Computed values

| compound | space group | system | functional | density of states within about 0.2 eV of the Fermi level [states/eV per atom] |
|---|---|---|---|---|
| nickel tin antimonide NiSnSb | #31 | (110) facet, 8.7 Å film | GGA-PBEsol | 0.460 |